GaAlSb2 in Cm, (010) surface, 11.2 Å film by PW91 → density of states within about 0.2 eV of the Fermi level 0.301 states/eV per atom
KNiFeAs2 in I-4m2, No. 119, (100) surface plane, slab thickness = 3.8 Å by PBE (remark: doubtful) → work function 4.33 eV
NbWSe4 in P-6m2, P substituting for Se (next to 3 W), 6.25% P by optB88-vdW → density of states within about 0.4 eV of the Fermi level 0.504 states/eV per atom
ZrSn3S8 in P2/m, No. 10, two-dimensional (2D) nanosheet, number of layers: 1 by LDA (remark: doubtful: it includes the strain energy of another functional's geometry) → formation energy -0.73 eV/atom
ordered Cd0.5Hg0.25Zn0.25S in P3m1, No. 156 by PBEsol → shear modulus (Hill average) 18.85 GPa, Young's modulus (Hill average) 51.46 GPa, elastic constant C11 86.20 GPa, elastic constant C12 51.27 GPa
zinc blende InP, (110) surface plane, slab thickness = 22.9 Å by HSE06@PBE → calculated band gap 1.57 eV [lab value: bulk InP (sphalerite, F-43m): band gap = 1.35 eV (at Γ)]
Sc2YN3 in P-3m1, No. 164, (10-10) surface plane, slab thickness = 8.5 Å by PBEsol → work function 3.67 eV
rutile VO2 in P42/mnm, (001) surface, 4.2 Å film by PBE (remark: doubtful: it includes the strain energy of another functional's geometry) → surface energy 1.44 J/m2
Ni9Al2Ge in P-3m1, No. 164, (0001) surface plane, slab thickness = 12.2 Å by r2SCAN (remark: doubtful) → work function 4.84 eV
CuAu-ordered GaP0.5As0.5 in P-4m2, No. 115, neutral V_As, 32 atoms per supercell, pure elements as reference by PET-OMat-S (machine-learned potential) → formation energy 2.92 eV
SnGeS2 in Pmc21 by r2SCAN+rVV10 → hole mass (harmonic mean over directions) 0.599 m_e
InAlBAs3 in P3m1, No. 156, neutral As_In, calculated in a cell of 24 atoms by PBE → density of states within about 0.4 eV of the Fermi level 0.137 states/eV per atom
ZrMoIr2Si2 in Pmn21, No. 31, (100) surface plane, slab thickness = 3.8 Å by LDA → work function 4.47 eV
HfSSe in P3m1, sheet, 4 layers by HSE06 → calculated band gap 1.26 eV
Li2MnV3O8 in R3, No. 146, neutral Va_O (next to 1 Mn and 3 V), calculated in a cell of 28 atoms by PBEsol → net spin moment of the cell 16 μB, largest spin moment on one atom 4.115 μB
In3AlGa2As3Sb3 in P31m, No. 157 by PET-OMat-S (machine-learned potential) → shear modulus (Hill average) 21.03 GPa, Young's modulus (Hill average) 54.25 GPa, highest zone-centre vibration of the computed cell 272.0 cm⁻¹, energy of mixing from InGaAsSb and InAlAsSb in the P3m1 structure 0.694 meV/atom
Hf2TiC3 in Cmmm, No. 65 by PET-MAD-S 1.6 (machine-learned potential) → shear modulus (Hill average) 177.3 GPa, Young's modulus (Hill average) 420.4 GPa
ordered GeS1.4Se0.6 in P3m1, No. 156 by r2SCAN+D3(BJ)-ATM (remark: doubtful) → density of states within about 0.4 eV of the Fermi level 0.118 states/eV per atom
ZrTe2 in P-3m1, Ta substituting for Zr, under +1.5% of biaxial strain in the (0001) plane, 11.1% Ta by PBE → density of states within about 0.4 eV of the Fermi level 0.361 states/eV per atom
Sb6STe8 in C2/m, sheet, 1 layer by PBE+D3(BJ) → mean distance to the nearest neighbour 2.981 Å, height between the outermost atoms 7.365 Å, lattice constant a 4.196 Å, lattice constant b 21.83 Å
SnGe2SiO8 in Imm2, B substituting for Ge (site 2 of 2), 16.7% B by PBEsol (remark: doubtful) → net spin moment of the cell 0.926 μB
LiBiCl4 in C2/m, No. 12, two-dimensional (2D) nanosheet, number of layers: 1 by PBE+D3(BJ) → ionization potential 7.43 eV
Sr2NbTiO6 in P4/mmm, No. 123, neutral V_Sr, calculated in a cell of 30 atoms by LDA → density of states within about 0.4 eV of the Fermi level 0.125 states/eV per atom
SnGeBi4Te8 in P-1, sheet, 1 layer by HSE06@PBE → calculated smallest direct gap 1.331 eV